First-principles data

Formula & System & Method & Remark & Transition-state energy (relative to the separated reactants) [eV] & Activation barrier (from the adsorbed state) [eV] \\
\hline
a-SiO2 (4.1 OH/nm²) & reaction O-[C6H15Si]* + HfCp(NMe2)3 → O-Hf(C5H5)(NMe2)2* + [C6H15Si]NMe2 (HfCp(NMe2)3 = (cyclopentadienyl)tris(dimethylamido)hafnium) at a full inhibitor layer of butyl(dimethylamino)dimethylsilane (bound by SiMe2(nBu)(NMe2) + H* → SiC6H15* + C2H7N; 2.1 per nm²), less one molecule per cell,, 1.45 nm² cell & optB88-vdW//r²SCAN+rVV10 & not checked against measurements; from a constrained structure, not a true saddle; one patch of a glass that a learned potential made; the slab has a lower form & 0.57 & 1.91 \\